Simulation summary

Calculations on Eu3La3Ga2O10 (europium lanthanum gallium oxide) (space group Fmm2, orthorhombic) with HSE06 hybrid DFT yield a magnetic moment per atom of 1.1 μB per atom.